DFT results

Within r²SCAN, Be4OsSi [No. 216] is found to have an ε″ (interband, 3 eV) of 17 and an ε″ (interband, 5 eV) of 16.
Within r²SCAN, ScTi2Al2 [P4/mbm] is found to have a mean Bader effective charge Q_B of Sc of 1.28 e, a mean Bader effective charge Q_B of Ti of 0.69 e and a mean Bader effective charge Q_B of Al of -1.33 e.
ReInBa2O6 [No. 225] was studied in r²SCAN, where its N(E_F) with SOC equals 0.41 per eV per atom.
Within r²SCAN+U+rVV10, CsKMn2Br6 [C2/c] is found to have a mean Bader basin volume V_Bader of Cs of 39.5 Å³, a mean Bader basin volume V_Bader of K of 21.1 Å³, a mean Bader basin volume V_Bader of Mn of 15.4 Å³ and a mean Bader basin volume V_Bader of Br of 44.0 Å³.
Within r²SCAN, ZnCu2Fe [No. 99] is found to have an average interband dielectric loss factor ε″ over the 800–2500 nm band of 35.
Within r²SCAN, AgCuF4 [P21/c] is found to have an electron DOS mass m_de of 6.3 mₑ, a N_c at 300 K of 3.9e+20 cm⁻³, an energy offset of the next same-spin conduction band of 0.00 eV, an effective hole mass of 5.5 mₑ, a hole density-of-states effective mass of 5.5 mₑ and an effective valence band density of states (300 K) of 3.2e+20 cm⁻³.
Within r²SCAN, beta-Ga2Se3 [Cc] is found to have an E(VB) − E(VB−1) of 0.15 eV.
In the lab, AmCl3 (P63/m) shows a density of 5.87 g/cm³ (hexagonal, 298 K) and a formation enthalpy of -249.2 kcal/mol (298 K). Within r²SCAN, AmCl3 [No. 176] is found to have a convex hull distance ΔE_hull of 0.0 meV/atom, a cohesive energy per atom of 3.86 eV/atom, a density ρ of 5.73 g/cc and a formation enthalpy with spin-orbit coupling of -2.350 eV/atom.